Calculated properties

Task: estimate the WC result for Mg$_3$CdSn$_2$O$_8$ (space group Pm, #6) (remark: doubtful: it includes the strain energy of another functional's geometry).
Answer: energy of mixing from Cd2SnO4 and Mg2SnO4 in the Pbam structure 19.72 meV/atom